{"formula": "KCuIn2Se4", "sg": "I-42m, No. 121", "xc": "HSE06", "calculated smallest valence-to-conduction band gap at the same k-point [eV]": 0.785}
{"formula": "Li8Se3SO16", "sg": "P2, No. 3", "xc": "LDA", "volume [Å³/atom]": 11.1}
{"formula": "U2TlSe6", "sg": "Immm, No. 71", "case": "under biaxial strain of +2.4% in the (001) plane", "xc": "GGA-PBEsol", "calculated E_gap [eV]": 0.00}
{"formula": "TlGaF6", "sg": "R-3, No. 148", "case": "in the InGaF6 lattice", "xc": "HSE06", "calculated E_gap [eV]": 5.01}
{"formula": "PbWO3", "sg": "Cmmm, No. 65", "xc": "optB88-vdW", "calculated E_gap [eV]": 0.00}
{"formula": "Ga2AlN2P", "sg": "Imm2, No. 44", "xc": "GGA-PBEsol", "minimum optical phonon frequency ω_min at the Γ point (imaginary modes negative) [1/cm]": 148.9, "optical absorption threshold at 10 per micron [eV]": 2.918, "power reflection coefficient at 589 nm [%]": 26.02, "n(589 nm)": 3.071, "Im(ñ) at 589 nm": 0.178, "n(193 nm)": 2.452}
{"formula": "HfZrAsP", "sg": "P-6m2", "xc": "GGA-PBEsol", "D(E) averaged from about 0.2 eV below to about 0.2 eV above E_F [states/eV per atom]": 0.244, "Voigt–Reuss–Hill shear modulus [GPa]": 84.30, "VRH-averaged elastic modulus E [GPa]": 211.3, "c11 [GPa]": 214.3, "c12 [GPa]": 95.84, "c13 [GPa]": 105.3}
{"formula": "A-type Ce2O3", "case": "under biaxial strain of -4.5% in the (11-20) plane", "xc": "HSE06", "maximum local spin moment [μ_B]": 0.972}
{"formula": "Ca4SbBr5", "sg": "C2/m, No. 12", "case": "+3% strain along the [010] axis, no transverse cell relaxation", "xc": "HISS", "calculated smallest valence-to-conduction band gap at the same k-point [eV]": 2.682}
{"formula": "IrCo5", "sg": "P-62m, No. 189", "case": "shear strain of +2.4% between the [1-100] and [0001] directions", "xc": "LDA", "D(E) averaged from about 0.2 eV below to about 0.2 eV above E_F [states/eV per atom]": 1.455, "spin polarization around the Fermi energy [%]": 14.72, "maximum local spin moment [μ_B]": 1.450, "strain-induced change in total energy [meV/atom]": 2.399, "shear stress [GPa]": 2.989}
{"formula": "InYZn", "sg": "P-62m, No. 189", "xc": "HSE06", "remark": "doubtful: it includes the strain energy of another functional's geometry", "E_form [eV atom⁻¹]": -0.53}
{"formula": "TaFe4Cd", "sg": "F-43m, No. 216", "xc": "HISS", "calculated E_gap [eV]": 0.00}